Simulation summary

Task: estimate the r2SCAN+rVV10 result for MnFeSe2F2 in Pm (remark: doubtful: it includes the strain energy of another functional's geometry).
Answer: alloy formation enthalpy from the P3m1 parent compounds MnSeF and FeSeF 9.599 meV/atom

Task: estimate the rev-vdW-DF2 result for MnFe3Se4F4 in P3m1, no. 156 (remark: doubtful: the cell and its end members may not have kept one structure).
Answer: alloy formation enthalpy from the P3m1 parent compounds MnSeF and FeSeF 10.71 meV/atom